formula  system  functional  remark  result
4H-silicon carbide  Cr incorporated on the Si sublattice, 4H polytype, charge -1, spin 3/2, on the quasi-cubic site of Si, about Cs symmetry, nucleus: Si with 4 C at 1.86 to 1.91 Å, 3.13 Å from the atom with the most spin  r2SCAN on HSE06 geometries  -  local spin population from Voronoi analysis 0.025 electrons
amorphous SiO2 with 4.1 OH per nm²  reaction Ru(tmm)(CO)3 → Ru(tmm)(CO)2* + CO (Ru(tmm)(CO)3 = tricarbonyl(trimethylenemethane)ruthenium) at a full inhibitor layer of HCOOH (bound by HCOOH + OH* → CHO2* + H2O; 4.1 per nm²), less one molecule per cell,, 1.45 nm² cell  r2SCAN+rVV10  not checked against measurements; one patch of a glass that a learned potential made; the slab has a lower form  apparent activation energy relative to the separated reactants 1.33 eV; E_a from the adsorbed state 1.92 eV; inhibitor-induced shift in transition-state energy (inhibited minus uninhibited surface, each at its best site) 0.29 eV; reaction energy from the separated reactants to the adsorbed products 1.15 eV; overall reaction energy, separated reactants to separated products 1.33 eV
monoanion [SnF₂(OH)]⁻ in water solution  trigonal pyramidal, singlet  ωB97M-V/SMD//B3LYP-D4 with no outer waters  -  WBO(Sn–F) 0.45; Sn–hydroxido Wiberg BO 0.60
(111)-oriented SrTiO₃/LaScO₃ perovskite superlattice  1 and 1 cation planes in turn, stress-free, space group Pc, pseudocubic axes a ≤ b ≤ c, single domain at 0 K and fixed strain  r2SCAN+rVV10 with PBEsol's Born charges and ε∞  this method missed its lab check; the cell is polar, so this may be a frozen ferroelectric's response; omits the quantum motion that keeps real SrTiO3 non-polar  effective dielectric permittivity across the layers for a field swing of ±1 MV/cm 42.9; polarization induced by 1 MV/cm (normal to the layers, in the stiffer sense) 3.70 μC/cm²; energy density stored at 1 MV/cm (normal to the layers, in the stiffer sense) 1.84 J/cm³; polarization induced by 1 MV/cm (normal to the layers, in the softer sense) 3.72 μC/cm²; energy density stored at 1 MV/cm (normal to the layers, in the softer sense) 1.86 J/cm³